Calculated properties

Sc2Sb6SeSTe10, sheet | DFT (r2SCAN) (remark: doubtful) | VBM depth below vacuum 4.9 eV
MgSSnTe [R3m], (11-20) surface, 10.1 Å film | DFT (r2SCAN) | VBM depth below vacuum 4.6 eV
InTe [R3m], sheet, 1 layer | HSE06@PBE | VBM depth below vacuum 5.8 eV
Si-III, (001) surface, 10.0 Å film, hydrogen-capped | DFT (PBE) | VBM depth below vacuum 4.3 eV